Calculated properties

formula  space group  case  method  remark  result
bare Mo(110)  -  reaction [C4H9S]* + Mo(C6H6)2 → [C4H9S]Mo(C6H6)* + C6H6 at a full inhibitor layer of butanethiol (bound by BuSH → C4H9S* + ½ H2; 5.9 per nm²), less one molecule per cell,, 1.54 nm² cell, gas at 10 Pa  transition-state theory on r²SCAN+rVV10  not checked against measurements; from a constrained structure, not a true saddle; its electronic state is in doubt; with estimated vibrations  log10(A / s⁻¹) for the reaction from the adsorbed state at 250 °C 11.8; log10 k_fwd (k_fwd in s⁻¹, adsorbed reactant) at 250 °C -37.7
GaAs  -  P_Ga, charge +1, 1 unpaired electron, no free-carrier scattering, 1e20 defects/cm³  PBEsol (partly with r²SCAN force constants) + T-matrix and Boltzmann transport  the same calculation in r2SCAN missed its lab check on dopants that give free carriers; the defect's scattering is probably a little low; leaves out scattering by the defect's spin or reorientation; from a small supercell, whose images affect the defect strongly  reduction in lattice thermal conductivity at 300 K 48 %; excess thermal resistivity at 300 K 25 m K/kW
Ruddlesden-Popper Ba2HfO4  -  (001) film at +2% biaxial strain, space group P42/ncm, the ideal Ruddlesden-Popper cell's axes a ≤ b  GGA-PBEsol  the same calculation in r2SCAN+rVV10 missed its lab check; functionals give different space groups; r2SCAN+rVV10 missed a lab check of how strain shifts anatase's soft mode  soft TO mode frequency for E ∥ a 87 cm^-1; wavenumber of the soft transverse optical phonon polarised along b 87 cm^-1; soft TO mode frequency for E ∥ c 138 cm^-1; soft-mode fraction of the ionic dielectric constant along a 0.64; ratio of the soft-mode dielectric strength to the ionic permittivity along b 0.64; ratio of the soft-mode dielectric strength to the ionic permittivity along c 0.38
Al3Ti  I4/mmm, #139  N_i diffusion  PBEsol on rescaled r²SCAN geometries  not checked against measurements  classical (001) in-plane migration barrier (no ZPE) 1.54 eV; Em in the (001) plane (incl. r2SCAN ZPE) 1.52 eV
Hf0.5Zr0.5O2 (orthorhombic, (100) orientation) on SiO2 (amorphous)  -  Si atom (bonded to 3 O at 1.61 to 1.64 Å and 1 Si at 2.42 Å; 1.4 Å from the defect's centre; 4.1 Å into the amorphous SiO2 from the interface) at an O vacancy (charge 0; 3.3 Å into the amorphous SiO2 from the interface) in a stack  r²SCAN ΔSCF on HSE06 geometries  atoms' shifts narrowly missed their lab check; one small model of the interface; the alloy is an ordered stand-in; the frozen core made Si's shifts 12% too large in test molecules  ΔEB(Si 2p) relative to the same atom in the defect-free system -0.67 eV
gaseous CaI2⁻  -  doublet, anion of: calcium diiodide  ωB97X-D3(BJ)  -  zero-point energy 0.029 eV
clean Si(100)-p(2×2) with buckled dimers  -  reaction PH3 → PH2* + H*, 1.18 nm² cell  rev-vdW-DF2//r²SCAN+rVV10  r2SCAN+rVV10 missed its lab check on barriers; a lower path may exist  activation energy from the adsorbed state 0.41 eV; transition-state level, with the zero of energy at the separated reactants -0.72 eV
electron-impact fragmentation of SiH3I gas into the cation SiH3⁺ and the atomic anion I⁻  -  -  B2GP-PLYP-D3(BJ)//ωB97X-D3(BJ)  not checked against measurements  thermochemical threshold at 0 K 8.20 eV
Mg + Rh system (two neutral atoms in free space)  -  lowest electronic state found, spin-unrestricted  scalar-relativistic r²SCAN  -  number of spin-up minus spin-down electrons with the atoms 1.2 Å apart 1; number of spin-up minus spin-down electrons with the atoms 1.3 Å apart 1; number of spin-up minus spin-down electrons with the atoms 1.4 Å apart 1; number of spin-up minus spin-down electrons with the atoms 1.5 Å apart 1; number of spin-up minus spin-down electrons with the atoms 1.6 Å apart 1; number of spin-up minus spin-down electrons with the atoms 1.8 Å apart 1
monoclinic (P21/c) Hf0.5Zr0.5O2 with Bi on 12.5% of the cation sites and compensating vacancies on 3.12% of the O sites  -  stress-free, one quasi-random Hf14Zr14Bi4O62 cell  r²SCAN+rVV10  -  mean strain-clamped static permittivity, electronic plus ionic 21.1; minimum principal value of the static relative permittivity tensor at fixed strain 17.3; median principal value of the static relative permittivity tensor, constant strain 21.3; largest principal static relative permittivity ε^S 24.6
gaseous SiH3F⁺  -  doublet, in loosely held pieces, cation of: fluorosilane  ωB97X-D3(BJ)  -  q_Hirshfeld(Si) 0.80 e; lowest Hirshfeld partial charge on any H atom 0.05 e; most positive Hirshfeld charge on a single H atom 0.13 e; q_Hirshfeld(F) -0.10 e; Hirshfeld atomic spin population of silicon 0.74; lowest spin population on an individual hydrogen atom from Hirshfeld analysis 0.02
the reaction NiCl2(g) + SiH3Cl(g) → NiSi(s) + Cl2(g) + H2(g) + HCl(g)  -  -  optB88-vdW//rev-vdW-DF2  this method missed its lab check, putting depositions too far uphill  electronic reaction energy ΔEr 0.16 eV; reaction free energy ΔG(T = 200 °C, pi = 1 bar for each gas) -0.18 eV; reaction free energy ΔG(T = 300 °C, pi = 1 bar for each gas) -0.24 eV; reaction free energy ΔG(T = 400 °C, pi = 1 bar for each gas) -0.31 eV
an O vacancy with added S near the interface of amorphous HfO2 on amorphous InGaZnO4  -  0.8 Å into the amorphous InGaZnO4 from interface 1  TASK  one site in one model; shallow levels aren't counted; the passivant doesn't stay bonded at the defect; includes a wider rearrangement of the stack  stable charge state q at EF = EV (amorphous InGaZnO4) 4 e; stable charge state with the Fermi level at the conduction band minimum of a-InGaZnO4 0.00 e
gas-phase reaction Si(CH3)3(OC(CH3)(CHC(CH3)(O))) → Hacac + Si(CH2)(CH3)2  -  Hacac: acetylacetone (enol)  PBE0-D3(BJ)  not checked against measurements  ΔHr(T = 298 K) 263.0 kJ/mol; ΔS at 298 K and 1 bar 172 J/(mol K)
bare a-InGaZnO4 surface  -  surface Ga atom (bonded to 3 O, and to N of the adsorbate; 1.1 Å below the adsorbate-free surface's top heavy atom) beside intact adsorbed SiH(NMe2)3, coverage 0.86 per nm²  HSE06 ΔSCF on r²SCAN+rVV10 geometries  its lab check passed, but had no case like this; one small patch, and a learned potential made the glass; at best metastable, as a reacted form is lower; a bond of the surface opens  Ga 2p3/2 binding energy shift relative to the substrate peak 0.56 eV
Au_5 cluster adsorbed on Al(111)  -  unreacted with the surface  RPBE  the same calculation in r2SCAN+rVV10 missed its lab check; a larger cell may hold a lower, longer shape  energy of the heaped or upright form less the flat-lying form 0.47 eV